According to r2SCAN, SrZn2O3 in Immm has a minimum matching area on GaN(0001) within 2% lattice mismatch of 70 Å² and a misfit strain for the best simple lattice match to GaN(0001) of 4.2 %.

According to r2SCAN, CaWO4 in I41/a has a minimum matching area on GaN(0001) within 2% lattice mismatch of 211 Å² and a misfit strain for the best simple lattice match to GaN(0001) of 14.1 %.

According to r2SCAN, HfBa2O4 in I4/mmm has a minimum matching area on GaN(0001) within 2% lattice mismatch of 132 Å² and a misfit strain for the best simple lattice match to GaN(0001) of 13.5 %.